{"compound": "hexagonal V₄AuAsN₂", "space_group": "P6̄m2", "system": "(112̄0) surface, 6.0 Å film", "method": "r2SCAN", "work function Φ [eV]": 4.33}
{"compound": "tetragonal HfZrAg", "space_group": "I4mm", "system": "(110) surface, 6.8 Å film", "method": "HSE06", "remark": "doubtful: it includes the strain energy of another functional's geometry", "surface energy [J/m2]": 2.00}
{"compound": "triclinic Ti₃Se", "space_group": "P1", "system": "S-on-Se substitution (S(Se)), 1 in 8", "method": "r2SCAN", "lattice constant a [Å]": 5.004, "b [Å]": 7.600, "length of lattice vector c [Å]": 7.596, "average bond length at the dopant site (9 nearest neighbors) [Å]": 2.560, "relative change in volume per atom [%]": -0.943}
{"compound": "tetragonal Cu₈Ni₄InSn₃", "space_group": "I4mm", "method": "r2SCAN", "cell volume per atom [Å3/atom]": 13.5}
{"compound": "Y3CuAl5", "space_group": "P-62m", "system": "(10-10) surface, 12.0 Å film", "method": "r2SCAN", "average nearest-neighbor distance [Å]": 2.754, "distance between the top and bottom atomic planes of the slab [Å]": 10.82, "shortest interatomic distance d_min [Å]": 2.672}
{"compound": "rhombohedral Sr₂FeAuO₆", "space_group": "R3̄", "system": "(112̄0) surface, 8.4 Å film", "method": "PBEsol", "remark": "not the ground state", "work function Φ [eV]": 5.61}
{"compound": "Ti2PS2", "space_group": "R-3m", "method": "HISS", "density of states within about 0.2 eV of the Fermi energy [states/eV per atom]": 0.365}
{"compound": "TiSn₄S₅Se₅", "system": "2D sheet", "method": "HSE03", "computed width of the largest electronic gap close to EF [eV]": 0.815, "computed ε(lowest unoccupied) − ε(highest occupied) [eV]": 0.815}
{"compound": "tetragonal FeRhPd", "space_group": "P4/nmm", "system": "(100) surface, 4.0 Å film", "method": "PBEsol+DMFT", "computed band gap [eV]": 0.00}
{"compound": "trigonal VW₄CrN₆", "space_group": "P3m1", "system": "In-on-Cr substitution (In(Cr)), 1 in 4", "method": "r2SCAN", "remark": "doubtful", "density of states within about 0.4 eV of the Fermi energy [states/eV per atom]": 0.327, "spin polarization P close to the Fermi level [%]": -2.88, "cell spin magnetic moment [μ_B]": 3.479, "maximum spin magnetic moment on a single atom [μ_B]": 2.872}
{"compound": "La2PdZn", "space_group": "P21/m", "method": "optB88-vdW", "density of states within about 0.4 eV of the Fermi energy [states/eV per atom]": 0.965}
{"compound": "Cs₂NaFeCl₆ double perovskite", "space_group": "Fm3̄m", "system": "(110) surface, 7.3 Å film", "method": "HISS", "maximum spin magnetic moment on a single atom [μ_B]": 4.216}
{"compound": "hexagonal KZnSb", "space_group": "P6̄m2", "system": "(112̄0) surface, 4.5 Å film", "method": "PET-OMat-S (machine-learned potential)", "surface energy [J/m2]": 0.33}
{"compound": "A15 V₃Co", "system": "As-on-Co substitution (As(Co)), 1 in 8", "method": "r2SCAN+rVV10", "remark": "doubtful: the average over energy may be far from the value at the Fermi level itself, and can even change the other way", "density of states within about 0.4 eV of the Fermi energy [states/eV per atom]": 0.937}
{"compound": "trigonal Cs₂KI₃", "space_group": "P3̄m1", "system": "(112̄0) surface, 10.5 Å film", "method": "PBEsol", "surface energy [J/m2]": 0.15}
{"compound": "tetragonal SmScGe", "space_group": "I4/mmm", "system": "(100) surface, 8.6 Å film", "method": "PBEsol", "density of states within about 0.2 eV of the Fermi energy [states/eV per atom]": 3.677, "spin polarization P close to the Fermi level [%]": 89.92, "maximum spin magnetic moment on a single atom [μ_B]": 5.728}
{"compound": "Fe4Pt3Pd2", "space_group": "C2/m", "system": "(001) surface, 15.3 Å film", "method": "PBEsol", "net magnetization [μB per atom]": 1.55}
{"compound": "PoSbBr", "space_group": "P3m1", "system": "Sc substituting for Po, 1 in 9", "method": "HSE12", "cell spin magnetic moment [μ_B]": 1, "maximum spin magnetic moment on a single atom [μ_B]": 0.180}
{"compound": "tetragonal ZrIr₂In", "space_group": "I4/mmm", "system": "Al-on-In substitution (Al(In)), 1 in 8", "method": "PBEsol", "ΔE_sub [eV]": -1.10}
{"compound": "orthorhombic Ga₅N₃Se₂S", "space_group": "Pmm2", "method": "PET-OMAD-S (machine-learned potential)", "formation energy per atom [eV atom⁻¹]": -0.45}
{"compound": "gurimite (Ba₃V₂O₈)", "system": "Lu-on-vanadium substitution (Lu(V)), 1 in 4", "method": "EV93", "remark": "doubtful: the moment doesn't fit the electron count, so bands are partly filled on this k-mesh", "computed width of the largest electronic gap close to EF [eV]": 2.527, "computed ε(lowest unoccupied) − ε(highest occupied) [eV]": 0.000, "observed": "undoped Ba3V2O8 (rhombohedral, R-3m): optical gap 4.0 eV (fundamental absorption boundary, optical absorption)"}
{"compound": "Rh2Pd7", "space_group": "P-31m", "system": "(10-10) surface, 16.3 Å film", "method": "optPBE-vdW", "work function Φ [eV]": 4.95}
{"compound": "tetragonal Rh₄CoNi₄", "space_group": "I4/mmm", "system": "(110) surface, 10.8 Å film", "method": "PBEsol", "remark": "doubtful", "net magnetization [μB per atom]": 0.78}
{"compound": "YClBr2", "space_group": "C2/m", "method": "r2SCAN+D3(BJ)-ATM+SOC", "remark": "doubtful", "directional harmonic mean hole mass ⟨1/mh*⟩⁻¹ [mₑ]": 1.580}
{"compound": "tetragonal MgMnRh₂", "space_group": "P4/mmm", "system": "neutral Rh-on-Mg antisite (Rh(Mg)), 32-atom cell, from the pure elements", "method": "PET-OMat-S (machine-learned potential)", "E_form [eV]": 1.54}
{"compound": "monoclinic Ge₄Bi₃InTe₁₀", "space_group": "Pm", "system": "neutral Ge-on-Te antisite (Ge(Te)) (site 10 of 10), 36-atom cell, from the pure elements", "method": "PET-OMAD-S (machine-learned potential)", "remark": "doubtful: it includes the strain energy of another functional's geometry", "E_form [eV]": 1.28}
{"compound": "cubic AgAuPdSn", "space_group": "F4̄3m", "system": "(110) surface, 18.4 Å film", "method": "PBEsol", "computed band gap [eV]": 0.00}
{"compound": "rhombohedral IrPd₃As₈", "space_group": "R3̄", "system": "(0001) surface, 6.9 Å film", "method": "r2SCAN+SOC", "computed band gap [eV]": 0.00}
{"compound": "trigonal RbFeS₂O₈", "space_group": "P3̄", "system": "neutral O vacancy (V(O)) (4-fold site), 36-atom cell", "method": "PBEsol+DMFT", "remark": "not the ground state", "maximum long-time d-shell magnetic moment in the paramagnetic phase [μ_B]": 4.727, "maximum equal-time d-shell moment [μ_B]": 4.753}
{"compound": "Hf2S3Te", "space_group": "Pm", "system": "sheet, 1 layer", "method": "rVV10", "remark": "doubtful", "E_vac − E_CBM [eV]": 5.04}
{"compound": "orthorhombic ordered Hg₀.₅Zn₀.₅Te", "space_group": "Pna2₁", "system": "(100) surface, 7.7 Å film", "method": "HSE06", "E_vac − E_CBM [eV]": 3.72}
{"compound": "monoclinic La₄Bi₂AsN₂", "space_group": "C2/m", "system": "(010) surface, 8.3 Å film", "method": "BEEF-vdW", "remark": "doubtful: it includes the strain energy of another functional's geometry", "surface energy [J/m2]": 0.73}